monoclinic ZrO2 (space group P21/c), interstitial H next to interstitial O, charge 0, spin 1/2, about C1 symmetry, nucleus: Zr with 8 O at 2.10 to 2.40 Å, 2.21 Å from the atom with the most spin by r²SCAN on HSE06 geometries (remark: this charge is never the stable one; the isotropic part lacks core polarization; in a test radical the isotropic part was over 25% off the all-electron value) → ⁹¹Zr anisotropic hyperfine coupling constant b (A∥ = a + 2b) 0.52 MHz